Calculated properties

Within rev-vdW-DF2, CH$_{3}$C(CH$_{2}$)CH$_{3}$_ad on the Si-terminated (112) facet of tetragonal WSi$_{2}$ in the presence of 14.5 preadsorbed silicon atoms per nm² (in-plane cell area 1.24 nm²) (remark: the surface itself rearranges; an adsorbed state may be short-lived; the search may have missed a lower arrangement of the layer) is found to have a shortest bond from adsorbate C to surface Si of 1.93 Å and a longest C-C bond length within the adsorbate of 1.57 Å. CH$_{2}$OH/Rh(211) (methylcyclopentadienyl precoverage 1.7 nm⁻²) (in-plane cell area 1.78 nm²) was studied in rev-vdW-DF2 (remark: this method missed its lab check on clean surfaces; the layer has a lower arrangement that the search missed; the clean surface's cell may differ in width), where its change in adsorption energy from the clean surface (positive if weaker) equals 0.08 eV. An ordered monolayer of the sulfonic acid C18H38O3S (R-SO3H → RSO3* + ½ H2, R = octadecyl) on pristine (111) facet of Au (surface density 3.92 molecules per nm², 2 in each cell) was studied in rev-vdW-DF2 (remark: this kind of calculation missed its lab check; without the herringbone reconstruction), where its monolayer thickness (from the uncoated surface's top atom to the molecules', not counting H) equals 18.9 Å. A Ti atom (bonded to 4 I, and to 2 Si and 2 Ti of the surface) of intact adsorbed TiI4 on pristine C54 TiSi$_{2}$(001) (adsorption density 0.64 nm⁻²) was studied in RPBE ΔSCF on r2SCAN+rVV10 geometries (remark: its lab check passed, but had no case like this; the thin slab distorts; the surface is metastable, as it has a lower form; partly dissociated, with a bond stretched by over 18%; its calibration, in a metal, may not carry over; less sure for a transition metal in a compound), where its core-level Ti 2p3/2 binding energy (from the Fermi level, calibrated to one measured line) equals 454.28 eV. Within r2SCAN ΔSCF on HSE06 geometries, an added F atom (bonded to 2 Si at 1.69 to 1.84 Å with an angle of 167°; 1.0 Å into the amorphous SiO2 from the interface at the Si face (0001) of 4H-SiC) at an O vacancy with added F (charge +1; 0.9 Å into the amorphous SiO2 from the interface at the Si face (0001) of 4H-SiC) in a stack of SiO$_{2}$/4H-SiC structure with polar interfaces (remark: atoms' shifts narrowly missed their lab check; one small model of the interface) is found to have a core-level F 1s binding energy (from the valence band maximum of 4H-SiC, calibrated to one measured line) of 687.96 eV. gaseous ZnH2 (name: zinc dihydride) was studied in binary-encounter-Bethe (BEB) theory on Hartree-Fock orbitals with an ωB97M-V threshold (remark: this method missed its lab check), where its peak total electron-impact ionization cross section equals 3.86 Å². W(CO)$_{6}$ adsorbate on a clean In$_{0.5}$Ga$_{0.5}$As(110) substrate (coverage 0.69 × 10¹⁴ cm⁻², molecular state) was studied in RPBE-D3//r2SCAN+rVV10 (remark: the same calculation in r2SCAN+rVV10 missed its lab check; the alloy is an ordered stand-in), where its adsorption energy (negative if bound) equals -0.47 eV. Within harmonic transition-state theory on optB88-vdW//rev-vdW-DF2, NiCl$_{2}$(ads) → NiCl(ads) + Cl(ads) on the Ni(111) surface (remark: the same calculation in rev-vdW-DF2 missed its lab check on barriers) is found to have a log10 of the forward rate constant in s⁻¹ (200 °C) of 9.3, a log10 of the forward rate constant in s⁻¹ (300 °C) of 9.9, a log10 of the forward rate constant in s⁻¹ (400 °C) of 10.3, a log10 of the backward rate constant in s⁻¹ (300 °C, per site at unit coverages) of 11.3 and a log10 of the reaction probability per collision from the gas (300 °C) of 0.0.